DFT results

At the DFT (LDA) level, a 2D form of monoclinic HfZrP2Cl2 (space group Pm, No. 6) (2 layers) (remark: doubtful) shows a hole conductivity effective mass (directional harmonic mean) of 1.533 m_0.
According to rev-vdW-DF2, a 2D form of rhombohedral GeTiO3 (space group R-3, No. 148) (2 layers) has a hole conductivity effective mass (directional harmonic mean) of 0.727 m_0.
According to mBJ, MgZnSi2O6 (space group C2/c) (remark: doubtful) has a hole conductivity effective mass (directional harmonic mean) of 6.088 m_0.
According to DFT (LDA), rhombohedral boron nitride has a hole conductivity effective mass (directional harmonic mean) of 0.881 m_0.